Simulation summary

Rb6BrF5 (C2/m)
functional: r²SCAN+rVV10
ΔE(VB1–VB2): 0.01 eV

C14H8N2O8 (P-1)
functional: r²SCAN+rVV10
ΔE(VB1–VB2): 0.02 eV

Cs3ZnH5 (I4/mcm)
functional: DFT-r2SCAN
ΔE(VB1–VB2): 1.05 eV

Cs2KSn2Cl7 (I4/mmm)
functional: r²SCAN+rVV10
ΔE(VB1–VB2): 0.33 eV

Rb2Ag2SrCl6 (C2/m)
functional: r²SCAN+rVV10
ΔE(VB1–VB2): 0.08 eV

yttrium fluoride (P63/m)
functional: DFT-r2SCAN
ΔE(VB1–VB2): 0.07 eV

Cs2Th(PO4)2 (I41/amd)
functional: DFT-r2SCAN
ΔE(VB1–VB2): 0.00 eV

DyBi2O4Br (P4/mmm)
functional: DFT-r2SCAN
ΔE(VB1–VB2): 0.70 eV

C6H4N4O2Zn (P212121)
functional: r²SCAN+rVV10
ΔE(VB1–VB2): 0.00 eV

C19H14O4 (P-1)
functional: r²SCAN+rVV10
ΔE(VB1–VB2): 0.00 eV

AcMoO4Br (C2/m)
functional: DFT-r2SCAN
ΔE(VB1–VB2): 0.41 eV

Na4TlRh3O8 (R-3m)
functional: DFT-r2SCAN
ΔE(VB1–VB2): 0.15 eV

MgTiNi2Bi2 (I-42d)
functional: DFT-r2SCAN
ΔE(VB1–VB2): 0.04 eV

cubic perovskite potassium niobate
functional: DFT-r2SCAN
ΔE(VB1–VB2): 0.00 eV

TlSbO4 (Cmmm)
functional: DFT-r2SCAN
ΔE(VB1–VB2): 0.00 eV

K2SnSbH (P21/m)
functional: r²SCAN+rVV10
ΔE(VB1–VB2): 1.03 eV

C10H2I2O2S2 (P21/c)
functional: r²SCAN+rVV10
ΔE(VB1–VB2): 0.00 eV

Cs2HF (R-3m)
functional: r²SCAN+rVV10
ΔE(VB1–VB2): 2.80 eV

LaCuOSe (P4/nmm)
functional: DFT-r2SCAN
ΔE(VB1–VB2): 0.00 eV

Sm4O4Se3 (Amm2)
functional: DFT-r2SCAN
ΔE(VB1–VB2): 0.11 eV

C12H32N2O9 (C2)
functional: r²SCAN+rVV10
ΔE(VB1–VB2): 0.05 eV

Rb3LaSb2O8 (P-3m1)
functional: DFT-r2SCAN
ΔE(VB1–VB2): 0.00 eV

C10H4Br4N2 (Cc)
functional: r²SCAN+rVV10
ΔE(VB1–VB2): 0.00 eV

Cs2BiSb2 (Fmmm)
functional: r²SCAN+rVV10
ΔE(VB1–VB2): 0.71 eV